Formula	System	Method	Remark	C_Q (e²qQ/h) of ¹⁷O [MHz]
amorphous InGaZnO4	O atom (bonded to 2 In and 1 Ga; 3.24 Å from the defect) at interstitial H (charge -1; as a hydroxyl; nearest metals Zn at 2.2 Å, Ga at 2.4 Å, Ga at 2.6 Å, In at 2.7 Å and Ga at 3.1 Å)	HSE06 on r2SCAN geometries	such values missed their lab check; a learned potential made the glass; the structure isn't a minimum in HSE06; metals trap two of the electrons, and in HSE06 such forms are almost never as stable as charge +1; includes a lasting rearrangement of the glass	5.26